First-principles data

Calculations on HfNb2Mo3 (Amm2) with PBEsol yield an isotropic aggregate V_P of 5.246 km/s, a polycrystalline shear wave velocity of 2.537 km/s and a Debye temperature Θ_D from the average sound velocity of 331.5 K.
Calculations on TiS2 (Pca21) with r2SCAN yield a heat of formation of -1.32 eV atom⁻¹. Measurements on TiS2 (hexagonal, P-3m1) find a formation enthalpy of -1.406 eV/atom (298 K).
With optB88-vdW, we obtain for PtGeS (P213) a heat of formation of -0.69 eV atom⁻¹.
With PBEsol, we obtain for Ir2Cu2Rh (C2/m) (remark: doubtful: it relaxed to a cell whose proportions differ from the given one's by over 8%) a density of electronic states g(E) within roughly 0.2 eV on either side of the Fermi level of 0.971 states/eV per atom, a G_H of 127.1 GPa, a VRH-averaged elastic modulus E of 329.2 GPa, a c11 of 508.0 GPa, a c12 of 177.6 GPa and a c13 of 154.5 GPa.
Calculations on CdHgSTe (R3m) ((10-10) biaxial strain, ε = -3.6%) with PBEsol yield a total energy per atom referenced to zero strain of 15.36 meV atom⁻¹ and an average in-plane stress (tensile positive) of -2.374 GPa.
With GFN1-xTB (tight binding), we obtain for InGa5As6 (P3m1) a lowest q = 0 optical phonon frequency ν_opt (minus sign if imaginary) of 23.46 cm⁻¹.
With PBEsol, we obtain for Fr2Na3Cl5 (C2/m) (remark: without LO-TO splitting) a top zone-centre optical mode of 196 cm⁻¹.
With r2SCAN, we obtain for Y4ZnGa3 (P4/mmm) a density of electronic states g(E) within roughly 0.2 eV on either side of the Fermi level of 0.466 states/eV per atom.
Calculations on SnSTe (P63mc) with rVV10 (remark: without LO-TO splitting) yield a top zone-centre optical mode of 248 cm⁻¹.
With r2SCAN+rVV10, we obtain for OsOCl2 (Immm) (remark: doubtful: it includes the strain energy of another functional's geometry) a heat of formation of -0.84 eV atom⁻¹.
With vdW-DF2, we obtain for LiZn2InSe4 (I-42m) a calculated bandgap of 0.94 eV.
Calculations on HfZr3Au4Al4 (Imm2) with PBEsol (remark: doubtful: it relaxed to a cell whose proportions differ from the given one's by over 8%) yield a density of electronic states g(E) within roughly 0.4 eV on either side of the Fermi level of 0.566 states/eV per atom, a G_H of 44.05 GPa, a VRH-averaged elastic modulus E of 117.1 GPa, a frequency of the highest optical mode at Γ in the computed cell of 349.1 cm⁻¹, a ZrAuAl–HfAuAl mixing energy (P-6m2 endmembers as reference) of -1.157 meV atom⁻¹ and a Poisson's ratio ν_H in the Hill approximation of 0.329.